Compound  Symmetry  Functional  Result
Fe2MnPt3Ni2  Pmmm  MACE-MPA-0 (machine-learned potential)  bulk modulus 184 GPa
Hf2SnSiO8  I-4m2, no. 119  GGA-PBE  formation energy -2.7 eV per atom
PtPdNi2Si4  Pm, no. 6  GGA-PBEsol  volume 13 Å³ per atom
CrMoN2  Cm  r²SCAN  calculated band gap 0.0 eV